compound; symmetry; case; theory; remark; result
Co3NiSi8; Pm-3m; Si-site Sn (Sn_Si), site fraction 1/16; DFT-LDA; -; mean density of states in a window of roughly ±0.4 eV centred on EF 0.256 states/eV per atom
Zr3NbO8; Pmm2; -; DFT-LDA; -; "cell parameter a 3.533 angstrom; b-axis lattice constant 7.057 angstrom; c-axis lattice parameter 5.053 angstrom"
Ta2W4C5N; Cm; -; rev-vdW-DF2; -; "mean density of states in a window of roughly ±0.4 eV centred on EF 0.336 states/eV per atom; energy relative to the composition-weighted average of TaW2N3 and TaW2C3 in their Amm2 forms -55.22 meV atom⁻¹"
HfS3; P2_1/m; atomically thin sheet, thickness of 3 layers; PBE+D3(BJ); -; cleavage energy Ecl 0.42 J/m^2
CdHgZnTe3; P3m1; neutral Hg on the Te site (Hg_Te) (next to 3 Hg and 1 Zn), biaxial ε∥ = -2.4%, (0001) plane in the ordered lattice's basis, cell size 24 atoms; GGA-PBEsol; -; "mean outward relaxation of the nearest neighbours around the defect -0.076 angstrom; max. displacement of host atoms 1.502 angstrom"
Al5GaN6; P31m; neutral N interstitial, 36-atom cell; HSE06@PBE; doubtful; computed largest gap near EF 1.756 eV
B4P3N; P-43m; -; PET-MAD-S 1.6 (machine-learned potential); -; E_f -0.34 eV atom⁻¹
Lu2Pt2BiSb; R3m; (11-20) surface, d_slab = 6.9 Å; GGA-PBE; doubtful; mean density of states in a window of roughly ±0.2 eV centred on EF 0.212 states/eV per atom
LiGaAsI; R3m; -; MACE-MPA-0 (machine-learned potential); -; bulk modulus K 31 GPa
CrB4; Immm; (110) surface, d_slab = 9.7 Å; r²SCAN; doubtful; mean density of states in a window of roughly ±0.2 eV centred on EF 0.306 states/eV per atom
PtAg; P4/mmm; -; EAM (force field); -; volume per atom 15.9 A^3/atom
Li2SiO3; Cmc2_1; -; LAK; -; "computed largest gap near EF 6.213 eV; computed energy gap between occupied and unoccupied states 6.213 eV"